compound	space group	functional	electron DOS effective mass [m₀]	effective density of states in the conduction band at 300 K [cm⁻³]	energy separation between the two lowest conduction bands [eV]	effective hole mass [m₀]	density-of-states mass md* for holes [m₀]	effective density of states for holes at T = 300 K [cm⁻³]
SnCdHgSe4	#82	r2SCAN+rVV10	0.11	8.8e+17	2.14	0.64	1.5	4.5e+19